Computed values

Calculations on orthorhombic Nb2Pb4AlScO12 [Amm2] with TPSS (remark: doubtful: it includes the strain energy of another functional's geometry) yield an energy of mixing ΔE_mix (reference states: ScPb2NbO6 and AlPb2NbO6, both in space group Pmm2) of -11.04 meV per atom.